DFT results

r²SCAN gives a Ga atom (neighbours O at 1.82, 1.88 and 1.88 Å; nearest metal Ga at 3.15 Å; 1.83 Å from the defect) with the most spin in its sphere at an O vacancy (charge +1; the missing O was bonded to 3 Ga; nearest metals Ga at 1.8 Å, Ga at 1.9 Å, Ga at 2.2 Å, Ga at 3.4 Å and Ga at 3.5 Å) in am-Ga₂O₃ (remark: not checked against measurements; a learned potential made the glass; this method's Ga and In couplings were 30 to 70% too small in two measured radicals; the isotropic part lacks core polarization; this form is never the stable one in HSE06) a ⁶⁹Ga isotropic HFC constant of 2505 MHz, a ⁶⁹Ga principal hyperfine coupling (smallest in magnitude) of 2429 MHz, a ⁶⁹Ga hyperfine coupling Ayy (intermediate-magnitude principal value) of 2430 MHz and a ⁶⁹Ga hyperfine principal value (largest in magnitude) of 2657 MHz.
r²SCAN predicts that a Ga atom (neighbours O at 1.82, 1.84, 1.85 and 1.89 Å; nearest metal Zn at 2.71 Å; 4.13 Å from the defect) at an O vacancy (charge +1; the missing O was bonded to 2 In, 1 Ga and 1 Zn; nearest metals Ga at 1.9 Å, Zn at 2.4 Å, In at 2.7 Å, In at 2.8 Å and Zn at 3.4 Å) in InGaZnO₄ (amorphous, low density, 4.75 g/cm³) (remark: not checked against measurements; a learned potential made the glass; this method's Ga and In couplings were 30 to 70% too small in two measured radicals; the isotropic part lacks core polarization; this form is never the stable one in HSE06) has a ⁶⁹Ga isotropic HFC constant of 48.2 MHz, a ⁶⁹Ga principal hyperfine coupling (smallest in magnitude) of 45.5 MHz, a ⁶⁹Ga hyperfine coupling Ayy (intermediate-magnitude principal value) of 46.2 MHz and a ⁶⁹Ga hyperfine principal value (largest in magnitude) of 52.9 MHz.